Simulation summary

zinc aluminum zirconium nitride (Zn₂Al₇Zr₂₁N₃₃) in Cm (wavelength: 555, thickness: 200) was studied in r2SCAN, where its least plasma energy over polarisations equals 0.09 eV, its ratio of the second-greatest to the greatest of the three principal plasma energies equals 0.99, its reflectance at 555 nm equals 13 %, its plasmonic quality −ε1/ε2 at 555 nm equals 0.00, its lightness L* equals 45 and its redness a* equals 13.